{"formula": "FeAlSb", "sg": "#129", "xc": "r²SCAN+rVV10", "maximum magnetic moment on an individual atom [μ_B]": 2.20, "saturation magnetization [T]": 0.00, "magnitude of the spin polarisation of the Fermi-level density of states [%]": 0.00, "energetic preference for ferromagnetism over the lowest-lying alternative ordering [meV per magnetic atom]": -71}
{"formula": "V4MnNiIrSn", "sg": "P1", "xc": "r2SCAN", "maximum magnetic moment on an individual atom [μ_B]": 3.90, "saturation magnetization [T]": 0.09, "magnitude of the spin polarisation of the Fermi-level density of states [%]": 3}
{"formula": "GdS2", "sg": "P21/c", "xc": "r2SCAN", "maximum magnetic moment on an individual atom [μ_B]": 6.98, "saturation magnetization [T]": 0.00, "energetic preference for ferromagnetism over the lowest-lying alternative ordering [meV per magnetic atom]": -3}
{"formula": "Zr2VAl3", "sg": "#194", "xc": "r2SCAN", "maximum magnetic moment on an individual atom [μ_B]": 2.11, "saturation magnetization [T]": 0.00, "magnitude of the spin polarisation of the Fermi-level density of states [%]": 0.00, "energetic preference for ferromagnetism over the lowest-lying alternative ordering [meV per magnetic atom]": -220}
{"formula": "HfTaCrMn2SiH3", "sg": "Cm", "xc": "r2SCAN", "maximum magnetic moment on an individual atom [μ_B]": 2.09, "saturation magnetization [T]": 0.00, "magnitude of the spin polarisation of the Fermi-level density of states [%]": 0.00}
{"formula": "ZrMo2O7", "sg": "#52", "xc": "r²SCAN+rVV10", "remark": "the magnetic order is undecided", "maximum magnetic moment on an individual atom [μ_B]": 0.23, "saturation magnetization [T]": 0.08, "magnitude of the spin polarisation of the Fermi-level density of states [%]": 23, "energetic preference for ferromagnetism over the lowest-lying alternative ordering [meV per magnetic atom]": 0.0}
{"formula": "Mg3RuO5", "sg": "C2/c", "xc": "r2SCAN", "remark": "the magnetic order is undecided", "maximum magnetic moment on an individual atom [μ_B]": 1.14, "saturation magnetization [T]": 0.25, "magnitude of the spin polarisation of the Fermi-level density of states [%]": 100, "energetic preference for ferromagnetism over the lowest-lying alternative ordering [meV per magnetic atom]": 1}
{"formula": "Sc3Mn2Si3", "sg": "#63", "xc": "r2SCAN", "maximum magnetic moment on an individual atom [μ_B]": 3.13, "saturation magnetization [T]": 0.00, "magnitude of the spin polarisation of the Fermi-level density of states [%]": 0.00, "energetic preference for ferromagnetism over the lowest-lying alternative ordering [meV per magnetic atom]": -59}